First-principles data

Crystal & Space group & Theory & net magnetic moment μ [μ_B/atom] \\
\hline
delafossite AgScO2 & - & hybrid DFT (HSE06) & 0.0 \\
Na3Sr2SbO6 & C2/m, #12 & DFT (r2SCAN) & 0.0 \\
Pb16Ti7GeO32 & Cm & r²SCANh & 0.0 \\
Ti2Co3Pt3 & Pmmm & DFT (r2SCAN) & 0.3 \\